## Al2 Cu2 Pt3 Ru1 (Fmmm)
WC results
density of states within about 0.4 eV of the Fermi level: 0.467 states/eV per atom

## Ba2 Bi1 Nb1 O6 (C2/m), (010)-oriented surface, 12.0 Å film
r²SCAN+rVV10 results
ionization potential: 5.23 eV

## Bi1 Ca2 Mn1 O6 (C2/m), (010)-oriented surface, 11.1 Å film
DFT (LDA) results
remark: not the ground state
magnetic moment: 0.26 μB/atom

## Lu1 O4 W1 (P2/c), (010)-oriented surface, 16.4 Å film
hybrid DFT (HSE06) results
computed band gap: 0.00 eV